We ran r2SCAN meta-GGA on Cl solute at the Σ9(221)[1-10] STGB in fcc Cu (solute on the most highly compressed Cu site, 0.77 nm² of boundary per solute atom) (remark: this method missed its lab check; the solute relaxes over 1 Å off that site) and found that its segregation energy from a substitutional site in bulk Cu (negative if bound) is -0.07 eV.